Q: What does r2SCAN give for Ca3CuGa3Ge2 [P-62m]?
A: The interband ε2 (0.5 eV) is 7.1, the interband ε2 (0.75 eV) is 12, the interband ε2 (1 eV) is 32, the interband ε2 (1.25 eV) is 45, the interband ε2 (1.5 eV) is 33 and the interband ε2 (2 eV) is 40.

Task: estimate the r2SCAN result for Na3MnTi2S6 [P-1, No. 2].
Answer: electron mass (at 9° from [1−10]) 0.97 m_e, electron mass (at 15° from [11−1]) 2.5 m_e and electron mass (at 14° from [111]) 8.3 m_e

Q: What does r2SCAN give for the 119Sn Mössbauer spectrum of SrRh3Sn2 [P6/mmm, No. 191]?
A: The isomer shift against CaSnO3 or SnO2 (Sn) is 1.65 mm/s, the quadrupole splitting (Sn) is 1.23 mm/s, the field gradient Vzz (Sn) is -14.9 ×10²¹ V/m² and the field gradient's asymmetry (Sn) is 0.00.

Task: estimate the r2SCAN result for zinc orthosilicate [R-3, No. 148].
Answer: mean Bader charge (Zn) 1.37 e, mean Bader charge (Si) 3.32 e and mean Bader charge (O) -1.51 e

Task: estimate the r2SCAN+U result for CsBe2MoF8 [R-3].
Answer: volume 15.4 Å³ per atom

Task: estimate the r2SCAN result for K2BeO2 [P21/c].
Answer: elastic constant (C44) 22.1 GPa, elastic constant (C55) 10.4 GPa, elastic constant (C66) 13.4 GPa, elastic constant (C15) -2.9 GPa, elastic constant (C25) -6.7 GPa and elastic constant (C35) -3.1 GPa

Task: estimate the r2SCAN result for Ce4N2Se3 [C2/c, No. 15].
Answer: site moments (N) -0.05 μB

Q: What does HSE06 give for Ra2LuO3Cl [P4/nmm, No. 129]?
A: The computed least direct gap is 4.89 eV, the computed band gap with spin-orbit coupling is 4.82 eV and the computed least direct gap with spin-orbit coupling is 4.82 eV.

Q: What does r2SCAN give for AgMn2S4 [Fd-3m, No. 227]?
A: The plasma frequency is 2.21 eV, the rms Fermi velocity is 3.16 ×10⁵ m/s, the resistivity times mean free path is 34.6 ×10⁻¹⁶ Ω m² and the spin polarisation of current is 100 %.

Q: What does r2SCAN+rVV10 give for RbCuSe4 [P2_12_12_1, No. 19]?
A: The distance to the next valence band is 0.00 eV.

Task: estimate the HSE06 result for Lu(ClO4)3·3H2O [P-1, No. 2].
Answer: computed band gap 7.89 eV

Q: What does r2SCAN give for Ni2SiP [P2_1/c, No. 14]?
A: The resistivity times mean free path along worst axis is 12.6 ×10⁻¹⁶ Ω m².